compound	case	method	O local-mode frequency, lower of two normal to the migration path, host frozen [1/cm]	wavenumber ν̃ of the higher of two localised O modes across the path in a static lattice [1/cm]
TS for O penetration into the Si/Ti-terminated Ti5Si3(0001) surface	2.1 O atoms/nm², between its most stable site up to 2.15 Å deep and that 2.15 to 4.3 Å deep	rev-vdW-DF2	429	645